Computed values

Compound; System; Theory; D(E) averaged from about 0.4 eV below to about 0.4 eV above E_F [states/eV per atom]; DOS spin polarization near E_F [%]; net spin magnetic moment per cell [μB]; Largest local spin magnetic moment μ_spin [μB]
rutile-type iridium dioxide; Fe-on-Ir substitution (Fe_{Ir}), 1 in 8; GGA-PBE; 0.506; -2.57; 1.139; 1.059